Calculated properties

monoclinic LuSbO<sub>4</sub> (C2/c) was studied in r²SCAN, where its calculated electronic band gap equals 2.80 eV.
tetragonal CsPdPS<sub>4</sub> (I4/mcm) was studied in GGA-PBE, where its volume equals 34.6 Å³/atom.